Calculated properties

According to r2SCAN+rVV10, C4H2O3 (space group P2_12_12_1, no. 19) (remark: without LO-TO splitting) has an ω_max(Γ) of 3279 1/cm.

At the r2SCAN+rVV10 level, potassium thioantimonite (space group P2_13, no. 198) shows a phonon free energy at 50 K of 27 meV per atom, a phonon free energy at 100 K of 21 meV per atom, a phonon free energy at 200 K of -2 meV per atom, a phonon free energy at 298 K of -37 meV per atom, a phonon free energy at 600 K of -186 meV per atom and a phonon free energy at 1000 K of -443 meV per atom.